| formula | symmetry | case | theory | remark | result |
|---|---|---|---|---|---|
| GaHg3CuTe5 (010) surface | C2221, orthorhombic | - | r2SCAN+rVV10 | - | surface energy γ 0.3 J m-2 |
| Fe5O6 | P-1, triclinic | - | r2SCAN+U | - | volume per atom 11 Å3/atom |
| TiHf3Pb4O12 | Pm, monoclinic | - | HSEsol | - | calculated E_g 3.8 eV |
| IrCo3 | Pm-3m, cubic | - | r²SCAN | - | G 107 GPa; E-modulus 278 GPa |
| Pt3Mg4H4 | I4/mmm, tetragonal | - | r²SCAN | - | enthalpy of formation -0.6 eV per atom |
| LiCaO | P42/mmc | - | r²SCAN | - | mass per unit volume 2.28 g cm⁻³; decomposition energy ΔE_d (compound minus competing phases) 406 meV/atom; crystal binding energy relative to isolated atoms 3.91 eV per atom; DOS(E_F) 0.16 per eV per atom |
| Zn3PrP3 | P63/mmc, hexagonal | - | HSE06 | 4f levels left out | calculated E_g^dir 1.64 eV; bandgap calculated with spin–orbit coupling (SOC) 0.44 eV |
| Ca8Cr3RhV4O24 | P-1 | - | r²SCAN | - | mass per unit volume 4.55 g cm⁻³; decomposition energy ΔE_d (compound minus competing phases) 42 meV/atom; crystal binding energy relative to isolated atoms 5.80 eV per atom |
| BiLaSr4Te4 | I4/m, tetragonal | - | r²SCAN | - | magnetization M 0.0 μ_B/atom |
| Ag3Ti4 | I4/mmm, tetragonal | - | r²SCAN | - | enthalpy of formation 0.0 eV per atom |
| Ga2Se5 | I4/m | - | r2SCANh | - | magnetization M 0.0 μ_B/atom |
| Mn2Ni3Mg8O13 | P1, triclinic | double counting: following, kelvin: 600 | PBEsol+DMFT at 600 K, paramagnetic | - | band gap of the paramagnetic state from DMFT 5.0 eV; DMFT long-time local moment along one axis in the paramagnetic state, maximum over sites 4.83 μB; largest DMFT instantaneous on-site magnetic moment (z component) 4.84 μB |
| GaAuZr | F-43m, cubic | - | HSEsol | - | calculated E_g 0.9 eV |
| LiCuTiO3 | R3c | - | HSE06 | - | magnetization M 0.0 μ_B/atom |
| Bi2AgTlTe4 | R-3m, rhombohedral | - | r2SCAN+rVV10 | - | magnetization M 0.0 μ_B/atom |
| CaNa3Si8 | P-3m1, trigonal | - | r²SCAN | - | reflectance difference between polarizations at 633 nm 12 points; a* − b* 6.0 |
| HfLi2P2 | P-3m1, trigonal | - | r2SCAN+rVV10 | - | mass per unit volume 5.08 g cm⁻³; decomposition energy ΔE_d (compound minus competing phases) -33 meV/atom; crystal binding energy relative to isolated atoms 4.46 eV per atom |
| Be2LiCsI4Br2 | P1, triclinic | - | r2SCAN+rVV10 | - | volume per atom 33 Å3/atom |
| SiC | P42/mnm, tetragonal | - | HSE06 | - | magnetization M 0.0 μ_B/atom |
| HfTiN2 | P63/mmc | - | r²SCAN | - | K_0 269 GPa |
| RuTaSb | F-43m, cubic | - | r²SCAN | - | enthalpy of formation -0.5 eV per atom |
| PrNaP2S6 | P21/c, monoclinic | - | r²SCAN | 4f levels left out | calculated E_g 3.2 eV |
| K4Ba2Y2Se6IBr | Pm | - | r2SCAN with the gap of HSE06, with independent particles | - | film extinction coefficient at 193 nm 1.17; refractive index n of the film at 193 nm 2.18 |
| TaLi3Sb8O16 | C222, orthorhombic | - | r2SCAN+rVV10 | - | magnetization M 0.0 μ_B/atom |